Q: What does PBEsol give for orthorhombic Th$_3$Ir$_3$PbSn$_2$ (space group Amm2)?
A: The density is 14.14 g/cm³ and the states at Fermi level is 0.21 per eV per atom.

Task: estimate the r2SCAN+rVV10 result for monoclinic TlSbO$_2$ (space group C2/c).
Answer: density 7.47 g/cm³, energy above competing phases -14 meV/atom and cohesive energy 3.93 eV/atom

Q: What does r²SCAN give for aragonite-type lanthanum orthoborate?
A: The density is 5.30 g/cm³, the energy above competing phases is -69 meV/atom and the cohesive energy is 7.07 eV/atom.
Experiment gives LaBO3 (high-temperature monoclinic, P21/m) a density of 5.06 g/cm³ (directly measured density).

Q: What does r²SCAN give for monoclinic Li$_3$Cu$_5$Ge$_4$O$_{12}$ (space group P2/m)?
A: The density is 5.47 g/cm³ and the cohesive energy is 4.59 eV/atom.

Task: estimate the PBE result for tetragonal KAu$_4$Sn$_2$ (space group I4/mcm).
Answer: density 10.25 g/cm³, energy above competing phases 16 meV/atom, cohesive energy 3.02 eV/atom and states at Fermi level 0.33 per eV per atom

Q: What does r²SCAN give for hexagonal UIr$_3$B$_4$ (space group P6$_3$/m)?
A: The density is 15.29 g/cm³, the energy above competing phases is 163 meV/atom, the cohesive energy is 6.80 eV/atom and the states at Fermi level is 0.51 per eV per atom.

Task: estimate the r²SCAN result for orthorhombic Ba$_2$ScGaO$_5$ (space group Cmcm).
Answer: density 5.65 g/cm³ and cohesive energy 5.84 eV/atom

Q: What does r²SCAN give for cubic Y$_2$Pd$_2$O$_7$ (space group Fd$\bar{3}$m)?
A: The density is 6.40 g/cm³, the energy above competing phases is -114 meV/atom and the cohesive energy is 5.45 eV/atom.

Q: What does r²SCAN give for orthorhombic BeCo$_2$O$_4$ (space group Pnma)?
A: The density is 5.61 g/cm³, the energy above competing phases is -8 meV/atom and the cohesive energy is 5.32 eV/atom.

Task: estimate the r²SCAN result for hexagonal Er$_2$CuP$_2$ (space group P6$_3$/mmc).
Answer: density 8.16 g/cm³, energy above competing phases 49 meV/atom and states at Fermi level 0.27 per eV per atom

Q: What does r2SCAN+rVV10 give for tetragonal Tl$_2$TeI$_4$ (space group I4/mmm)?
A: The density is 6.02 g/cm³, the energy above competing phases is 44 meV/atom and the cohesive energy is 2.30 eV/atom.

Task: estimate the r²SCAN result for hexagonal NaScO$_2$ (space group P6$_3$/mmc).
Answer: density 3.53 g/cm³, energy above competing phases 18 meV/atom and cohesive energy 5.79 eV/atom

Task: estimate the r²SCAN result for tetragonal lithium calcium orthosilicate (space group I$\bar{4}$2m).
Answer: density 2.97 g/cm³, energy above competing phases -19 meV/atom and cohesive energy 5.57 eV/atom

Q: What does r²SCAN give for monoclinic Na$_2$PO$_3$ (space group C2/m)?
A: The density is 2.65 g/cm³, the energy above competing phases is 33 meV/atom and the cohesive energy is 4.63 eV/atom.

Q: What does PBE give for tetragonal ReMn$_2$Ni$_3$ (space group P4/mmm)?
A: The density is 10.76 g/cm³, the energy above competing phases is 51 meV/atom, the cohesive energy is 5.07 eV/atom and the states at Fermi level is 0.38 per eV per atom.

Q: What does r2SCAN+rVV10 give for trigonal CaYCuCl$_6$ (space group P312)?
A: The density is 2.97 g/cm³ and the cohesive energy is 4.26 eV/atom.